Computed values

According to rev-vdW-DF2, the band of the symmetric Zr-C stretch of CH bonded to two C and Zr (mixed with the skeletal bend at Zr bonded to five C, two N and O; one mode per cell) at the reacting site after the step O-SiMe3* + ZrCp(NMe2)3 → O-Zr(C5H5)(NMe2)2* + SiMe3(NMe2) (earlier: SiMe3(NMe2) binds at O-H and loses NMe2 as HNMe2) on α-cristobalite SiO2(101) with 4.9 single silanols per nm² (1.6 nm² cell) (remark: such values missed their lab check in r2SCAN+rVV10; the product may have lower forms; less sure, as it couples to atoms that were held) has a harmonic wavenumber of 319 cm⁻¹.